DFT results

When rhombohedral VGe<sub>2</sub>Sb (R3m) is calculated with PBEsol, the a-axis lattice constant is 3.633 angstrom, the c lattice constant is 20.10 angstrom, the crystallographic density D<sub>x</sub> is 6.894 g cm⁻³, the average nearest-neighbor distance ⟨d<sub>NN</sub>⟩ is 2.571 angstrom and the shortest interatomic distance d<sub>min</sub> is 2.519 angstrom.

We ran r2SCAN on Sb substituting for Bi in La2BiO2 (I4/mmm) (1 in 5) and found that its a-axis lattice constant is 4.069 angstrom, its c lattice constant is 14.18 angstrom, its avg. dopant–NN distance (20 neighbors) is 3.934 angstrom and its volumetric strain based on volume per atom is -0.480 %.